Q: What does PBE+D3(BJ) give for Cd₂I₃Cl (space group R3̄m) (-0.8% biaxial strain in the (0001) plane) (remark: without LO-TO splitting)?
A: The maximum zone-center phonon frequency (no LO-TO splitting) is 179 cm⁻¹.

Task: estimate the DFT-PBEsol result for TaTiC2 (space group P4/mmm) (+0.8% uniaxial strain along [100]).
Answer: electronic DOS in a window of about ±0.2 eV centered on the Fermi energy 0.296 states/eV per atom, average Fermi velocity 6.977 10⁵ m/s, strain-induced change in total energy 0.957 meV/atom and uniaxial stress σ (positive in tension) 4.009 GPa